PBEsol on HSE06 geometries gives a Mg atom occupying a Ga lattice site next to a Mg atom occupying a Ga lattice site in monoclinic Ga2O3 (charge +1, spin 3/2, on the Ga site with 6 O at a mean 2.00 Å and the Ga site with 6 O at a mean 2.00 Å, about C1 symmetry, nucleus: Mg with 6 O at 1.97 to 2.15 Å, part of the defect, 2.15 Å from the atom with the most spin) a magnesium-25 quadrupole coupling constant eQV_zz/h of -7.21 MHz and an integrated spin magnetization in the atom's Voronoi volume of -0.006 electrons. DD-PBE0 on HSE06 geometries predicts that Mg on B's site next to Mg on B's site in h-BN in P63/mmc (at the measured lattice, charge -1, spin 1/2, about C1 symmetry, nucleus: Mg with 4 N at 1.92 to 2.27 Å, part of the defect, 1.92 Å from the atom with the most spin) (remark: this charge is never the stable one; the sign means little, as η is near 1) has a magnesium-25 quadrupole coupling constant eQV_zz/h of 11.1 MHz.